First-principles data

r2SCAN gives Mg₆S₅Te [Cm, monoclinic] a lowest ω_opt(Γ) (< 0 if imaginary) of 51.54 1/cm, a direction-averaged optical dielectric constant of 4.033 and a directionally averaged long-wavelength refractive index of 2.008.
rVV10 predicts that ThOHI [R-3m] (remark: doubtful: two programs disagree under rVV10) has a conduction-band effective mass of 1.91 m₀.
PBEsol gives Pb₂SrTe₃ [P3̄m1, trigonal] (remark: doubtful) an εs of 45.
PET-OMat-S (machine-learned potential) gives CaGaPdSr [Amm2, orthorhombic] (remark: without LO-TO splitting) a highest Γ-point phonon frequency of 183 1/cm.
PBEsol gives AlIn₂Y [P4/mmm, tetragonal] a stiffness matrix element C44 of 39.06 GPa, a Drude ħω_p (rms average over x, y and z) of 6.238 eV, an in-plane Drude plasma frequency of 6.389 eV, a free-carrier plasma energy in the c direction of 5.926 eV, a ρ0λ averaged over transport directions of 11.31 10⁻¹⁶ Ω m² and an in-plane ρλ product of 10.71 10⁻¹⁶ Ω m².
PBEsol gives HfSiTi [P4/nmm, tetragonal] an average DOS within approximately ±0.2 eV of the Fermi level of 0.797 states/eV per atom, an arithmetic mean of the Voigt and Reuss shear moduli of 69.54 GPa, an E_Hill of 180.3 GPa, a stiffness matrix element C11 of 186.1 GPa, a stiffness matrix element C12 of 141.8 GPa and a stiffness matrix element C13 of 92.93 GPa.
CHGNet 0.3.0 (machine-learned potential) predicts that Ga4PSb3 [Cm] (-0.8% biaxial strain in the (001) plane) has an atomic volume of 27 Å³ per atom.
PET-OMAD-S (machine-learned potential) predicts that Cd₅PbS₄Te₂ [P1, triclinic] has a heat of formation of -0.5 eV/atom.